Simulation summary

MoF6 adsorbed on the clean Ir(111) surface, molecular adsorption, coverage 0.98 nm⁻²
functional: r²SCAN+rVV10
remark: partly dissociated, with a bond stretched by over 18%
net Bader charge on the adsorbate: -0.92 e
work function change on adsorption: 0.97 eV

reactant complex of the gas-phase ligand exchange Pt(CH3)3Cp + AlH3 → PtH(CH3)2Cp + AlH2(CH3), spin multiplicity 1
functional: ωB97X-D3(BJ)
Al-C distance (bond that the reaction forms): 3.34 Å
Al-C Mayer bond order (bond that the reaction forms): 0.00

CsCl-type NiAl(110) / 4 atomic planes of bcc Mo(110) / CsCl-type NiAl(110) junction, bottom/middle/top, surface cell ratio 4:6:4, ε_max = 2.5%, in-plane rotation of close-packed rows between adjacent crystals 16° (lower interface), 16° (upper interface)
functional: PBEsol + Landauer transport
remark: the same calculation in r2SCAN missed its lab check on sharp joins of pure metals; an idealized interface
specific resistance: 1.73 fΩ m²
mean electron reflection probability: 64.6 %
Landauer conductance per area: 0.3745 ×10¹⁵ S/m²

C2H6 adsorbed on the clean Mo(110) surface, molecular adsorption, coverage 0.89 nm⁻²
functional: rev-vdW-DF2
remark: the same calculation in r2SCAN+rVV10 missed its lab check
adsorption energy (negative if bound): -0.25 eV

H-terminated Si(100)-(2×1) with one H per dimer atom, reaction Si-H* + HfI4 → Si-HfI3* + HI (ligand exchange on a hydrogen-ended surface), 1.18 nm² surface cell
functional: transition-state theory on rev-vdW-DF2//r²SCAN+rVV10
remark: not checked against measurements
log10 of the rate of crossing the barrier in s⁻¹ (from the gas at 1 Torr, per free site, 100 °C): -15.6
log10 of the rate of crossing the barrier in s⁻¹ (from the gas at 1 Torr, per free site, 200 °C): -12.1
log10 of the rate of crossing the barrier in s⁻¹ (from the gas at 1 Torr, per free site, 300 °C): -9.8
log10 of the rate of crossing the barrier in s⁻¹ (from the gas at 1 Torr, per free site, 400 °C): -8.2
log10 of the rate constant of crossing the barrier in s⁻¹ (from the adsorbed state, 100 °C): -8.1
log10 of the rate constant of crossing the barrier in s⁻¹ (from the adsorbed state, 200 °C): -3.6

bare Cu(100) substrate, ordered monolayer of the sulfonic acid C12H26O3S (R-SO3H → RSO3* + ½ H2, R = dodecyl)
functional: rev-vdW-DF2
remark: this kind of calculation missed its lab check
packing density with the lowest energy per molecule (out of 3.94, 4.51 and 5.26): 4.51 molecules/nm²

monoclinic (P21/c) Hf0.5Zr0.5O2 with Gd on 12.5% of the cation sites and Ta on 12.5% of the cation sites, stress-free, one quasi-random Hf12Zr12Gd4Ta4O64 cell
functional: DFT-PBEsol
remark: not checked against measurements
mean optical permittivity: 5.19

3R-MoS2 (R3m), As in an interstitial position
functional: DFT-HSE06
remark: a lower state may be missing; a charge may not be stable; this method missed its lab check
transition level above valence band (+3/+2): 0.23 eV
transition level below conduction band (+3/+2): 1.11 eV
transition level above valence band (+2/+1): 0.33 eV
transition level below conduction band (+2/+1): 1.00 eV

bare Co(0001), ordered monolayer of the phosphonic acid C11H23O3P (R-PO(OH)2 → RPO3H* + ½ H2, R = undec-10-enyl), 3.17 molecules per nm², 1 per cell
functional: rev-vdW-DF2
remark: this kind of calculation missed its lab check; such changes were mostly too negative
change in work function on coating: -0.94 eV

an O vacancy near the interface of amorphous HfO2 on amorphous Al2O3, 1.9 Å into the amorphous Al2O3 from interface 1, total charge 0, reaction: the O vacancy + H2 → 2 H on its cations
functional: DFT-HSE06
remark: one path at one site in one model; not checked against measurements
energy of the initial state relative to the neutral site alone and H2 in the gas: -0.05 eV
energy of the transition state relative to the neutral site alone and H2 in the gas: 0.86 eV
energy of the final state relative to the neutral site alone and H2 in the gas: -1.18 eV

amorphous indium gallium zinc oxide with an atomic ratio of In:Ga:Zn = 2:1:1, O atom (bonded to 2 In and 2 Zn at 1.98 to 2.31 Å), quenched structure 4, no defects
functional: DFT-r2SCAN
remark: such values missed their lab check; a learned potential made the glass; the sign means little, as η is near 1
quadrupole coupling C_Q of ¹⁷O: -1.33 MHz
field-gradient asymmetry η: 0.96

rock-salt MgO with 2 Be for Mg in 16 formula units, one quasi-random cell, (001) film clamped to the lattice of NbN, space group P1, pseudocubic axes a ≤ b
functional: PBEsol on r²SCAN+rVV10 geometries
remark: not checked against measurements
mean Born effective charge of O along a: -1.99 e
mean Born effective charge of O along b: -1.98 e
mean Born effective charge of O along c: -1.93 e

an isolated pair of neutral Ca and Xe atoms, lowest electronic state found, head-on collision, by centre-of-mass energy
functional: scalar-relativistic r²SCAN
remark: not checked against measurements
distance of closest approach (at 1000 eV): 0.610 Å
distance of closest approach (at 3000 eV): 0.4189 Å

underdense amorphous InGaZnO4 of density 5.53 g/cm³, O atom (bonded to 2 In, 1 Ga and 1 Zn; to 2 In and 1 Ga without the defect; 3.43 Å from the defect) at an O vacancy holding one H (charge +1; as H on metal; the missing O was bonded to 3 Ga and 1 Zn; nearest metals Ga at 2.1 Å, Zn at 2.2 Å, Ga at 2.4 Å, Ga at 2.5 Å and Ga at 3.1 Å)
functional: HSE06 on r²SCAN geometries
remark: such values missed their lab check; a learned potential made the glass; the structure isn't a minimum in HSE06
quadrupole coupling C_Q of ¹⁷O: 3.49 MHz

the gas-phase reaction Zn(OtBu)2 → Zn(OtBu) + OtBu
functional: PBE0-D3(BJ)
remark: not checked against measurements
bond dissociation enthalpy at 298 K: 340.2 kJ/mol
reaction entropy at 298 K and 1 bar: 184 J/(mol K)

beta-Si3N4 (P63/m), C on Si's site next to P on Si's site, charge -1, C1 symmetry, local vibrational mode: the highest of 5, mainly a stretch of N-P
functional: HSE06 at r²SCAN's lattice
harmonic wavenumber: 1318 cm-1